DFT results

C12H20BPSi (P21) by HSE06 hybrid DFT => computed minimum direct band gap 5.19 eV, bandgap calculated with spin–orbit coupling (SOC) 5.19 eV
rhombohedral GdNiO₃ (No. 167) by r2SCAN+U => real part of the relative permittivity at 633 nm 2.0, ε″(633 nm) 4.7
orthorhombic Ce₂GaAl₅ (No. 38) by r2SCAN meta-GGA => product of resistivity and electron mean free path along the least favourable axis 42.4 ×10⁻¹⁶ Ω m²
orthorhombic Sc₆CoPt₅ (No. 65) by r2SCAN meta-GGA => E_form -1.2 eV atom⁻¹